Simulation summary

compound & case & method & remark & result \\
\hline
vdW heterojunction of 1L CdCl2 on 1L SnSe2 with antiparallel AbC-BaC stacking order & stacking written from the bottom layer up, anion sites capitalized, lattice mismatch fully accommodated by strain & HSE06-D3(BJ) on r2SCAN+rVV10 geometries & not checked against measurements & out-of-plane potential difference (top minus bottom, in vacuum) 68.0 mV \\
antiparallel ZnBr2/ZrSe2 heterobilayer (CdI2-type ZnBr2 on top) in AbC BaC stacking & stacking written from the bottom layer up, anion sites capitalized, lattice mismatch fully accommodated by strain & HSE06-D3(BJ) on r2SCAN+rVV10 geometries & not checked against measurements & out-of-plane potential difference (top minus bottom, in vacuum) 41.6 mV \\
a parallel bilayer of GaSe in AbbA BccB stacking & under a vertical pressure of 8 GPa, sites lettered from the bottom, anions in capitals & rev-vdW-DF2 & not checked against measurements & out-of-plane potential difference (top minus bottom, in vacuum) -60.7 mV; ω_shear (rigid layers) 32.0 cm-1; interlayer breathing mode of rigid layers 56.6 cm-1; mean on-site electrostatic potential of the top layer with respect to that of the bottom layer -62.7 mV \\
ZrSe2 under ZrSSe (S-Zr-Se from the bottom), AbC AcB-stacked bilayer & stacking written from the bottom layer up, anion sites capitalized, lattice mismatch fully accommodated by strain & optB86b-vdW & not checked against measurements & out-of-plane potential difference (top minus bottom, in vacuum) 12.1 mV; ω_shear (rigid layers) 13.9 cm-1; interlayer breathing mode of rigid layers 32.6 cm-1 \\
a bilayer of GaSe-type Ga2SSe (Se-Ga-Ga-S from the bottom) on ZrS2 midway between AbC AbbA and AbC BccB stacking & sites lettered from the bottom, anions in capitals, strained to a common lattice & rev-vdW-DF2 & not checked against measurements & out-of-plane potential difference (top minus bottom, in vacuum) -145.3 mV \\
bilayer of GaSe-type GaInS2 (S-In-Ga-S from the bottom) on ZrS2 in AbC AbbA stacking & stacking written from the bottom layer up, anion sites capitalized, lattice mismatch fully accommodated by strain & HSE06-D3(BJ) on r2SCAN+rVV10 geometries & not checked against measurements & out-of-plane potential difference (top minus bottom, in vacuum) 433.6 mV \\
a bilayer of SnSSe (Se-Sn-S from the bottom) on ZrS2 midway between AbC AcB and AbC BaC stacking & sites lettered from the bottom, anions in capitals, strained to a common lattice & rev-vdW-DF2 & not checked against measurements & out-of-plane potential difference (top minus bottom, in vacuum) -252.8 mV \\
bilayer of ZrSSe (S-Zr-Se from the bottom) in AbC AcB stacking & atomic planes listed from the bottom, A/B/C for anions and a/b/c for cations & rev-vdW-DF2 & not checked against measurements & out-of-plane potential difference (top minus bottom, in vacuum) -4.7 mV; ω_shear (rigid layers) 14.4 cm-1; interlayer breathing mode of rigid layers 34.3 cm-1 \\
antiparallel bilayer of GaSe-type AlSe on HfSe2 in AbC CbbC stacking & stacking written from the bottom layer up, anion sites capitalized, lattice mismatch fully accommodated by strain & rev-vdW-DF2 & not checked against measurements & out-of-plane potential difference (top minus bottom, in vacuum) 146.7 mV \\
rhombohedrally stacked bilayer MoSi2N4 (AbBcBbA–BcCaCcB) & +2% equibiaxial strain, bottom-up stacking notation, uppercase anions & HSE06-D3(BJ) on r2SCAN+rVV10 geometries & not checked against measurements & out-of-plane potential difference (top minus bottom, in vacuum) 156.9 mV \\
a bilayer of WSSe (Se-W-S from the bottom) on WSSe (S-W-Se from the bottom) in AbA BcB stacking & at -4% biaxial strain, sites lettered from the bottom, anions in capitals & rev-vdW-DF2 & not checked against measurements & out-of-plane potential difference (top minus bottom, in vacuum) -22.7 mV; ω_shear (rigid layers) 14.4 cm-1; interlayer breathing mode of rigid layers 26.6 cm-1; K-point splitting of the top two valence bands 32 meV; mean on-site electrostatic potential of the top layer with respect to that of the bottom layer -19.8 mV \\
a parallel bilayer of GaSe-type InS on ZrSe2 in AbC BccB stacking & sites lettered from the bottom, anions in capitals, strained to a common lattice & HSE06-D3(BJ) on r2SCAN+rVV10 geometries & not checked against measurements & out-of-plane potential difference (top minus bottom, in vacuum) -43.4 mV \\
antiparallel heterostructure with MgCl2 as the upper layer and HfS2 as the lower layer, at the midpoint of the AbC AcB to AbC BaC sliding path & stacking written from the bottom layer up, anion sites capitalized, lattice mismatch fully accommodated by strain & HSE06-D3(BJ) on r2SCAN+rVV10 geometries & not checked against measurements & out-of-plane potential difference (top minus bottom, in vacuum) 59.1 mV \\
AbbA/AcB-stacked PtSSe over GaS (Se, Pt and S planes from the bottom up) & stacking written from the bottom layer up, anion sites capitalized, lattice mismatch fully accommodated by strain & HSE06-D3(BJ) on r2SCAN+rVV10 geometries & not checked against measurements & out-of-plane potential difference (top minus bottom, in vacuum) -817.3 mV \\
a bilayer of GaSe-type GaInS2 (S-In-Ga-S from the bottom) on HfSe2 in AbC AccA stacking & sites lettered from the bottom, anions in capitals, strained to a common lattice & rev-vdW-DF2 & not checked against measurements & out-of-plane potential difference (top minus bottom, in vacuum) 310.8 mV; ω_shear (rigid layers) 14.4 cm-1; interlayer breathing mode of rigid layers 28.7 cm-1 \\
a bilayer of α-In2Se3-type Al2Te3 (fourfold side down) in AbBcA BcCaB stacking & sites lettered from the bottom, anions in capitals & HSE06-D3(BJ) on r2SCAN+rVV10 geometries & not checked against measurements; rough, as the gap is nearly or fully closed & out-of-plane potential difference (top minus bottom, in vacuum) -2842.8 mV \\
bilayer of H-MoSTe (Te-Mo-S from the bottom) on H-MoSTe (S-Mo-Te from the bottom) in AbA BcB stacking & atomic planes listed from the bottom, A/B/C for anions and a/b/c for cations & HSE06-D3(BJ) on r2SCAN+rVV10 geometries & not checked against measurements & out-of-plane potential difference (top minus bottom, in vacuum) -19.1 mV \\
a 5-layer stack of MoSe2 in AbA BcB CaC BcB CaC stacking & sites lettered from the bottom, anions in capitals & HSE06-D3(BJ) on r2SCAN+rVV10 geometries & not checked against measurements & out-of-plane potential difference (top minus bottom, in vacuum) -94.8 mV; out-of-plane polarization P_2D (positive upward) -0.839 pC/m \\
bilayer of GaSe-type Ga2SeTe (Se-Ga-Ga-Te from the bottom) on SnSe2 midway between AbC AccA and AbC BaaB stacking & stacking written from the bottom layer up, anion sites capitalized, lattice mismatch fully accommodated by strain & rev-vdW-DF2 & not checked against measurements; rough, as the gap is nearly or fully closed & out-of-plane potential difference (top minus bottom, in vacuum) 517.5 mV \\
ZrSSe-on-ZrS2 bilayer, AbC BcA stacked, with the ZrSSe layer ordered Se-Zr-S upward & stacking written from the bottom layer up, anion sites capitalized, lattice mismatch fully accommodated by strain & optB86b-vdW & not checked against measurements & out-of-plane potential difference (top minus bottom, in vacuum) 52.5 mV; ω_shear (rigid layers) 11.6 cm-1; interlayer breathing mode of rigid layers 36.1 cm-1 \\
antiparallel ZnBr2/ZrS2 heterobilayer (CdI2-type ZnBr2 on top) in AbC BaC stacking & stacking written from the bottom layer up, anion sites capitalized, lattice mismatch fully accommodated by strain & optB86b-vdW & not checked against measurements & out-of-plane potential difference (top minus bottom, in vacuum) 71.1 mV; ω_shear (rigid layers) 13.2 cm-1; interlayer breathing mode of rigid layers 33.7 cm-1 \\
parallel bilayer of GaSe-type AlSe on GaSe in AbbA AbbA stacking & stacking written from the bottom layer up, anion sites capitalized, lattice mismatch fully accommodated by strain & optB86b-vdW & not checked against measurements & out-of-plane potential difference (top minus bottom, in vacuum) 18.0 mV \\
HfSSe (Se-Hf-S from the top) on SnS2 in the AbC CbA stacking & stacking written from the bottom layer up, anion sites capitalized, lattice mismatch fully accommodated by strain & rev-vdW-DF2 & not checked against measurements & out-of-plane potential difference (top minus bottom, in vacuum) -69.9 mV \\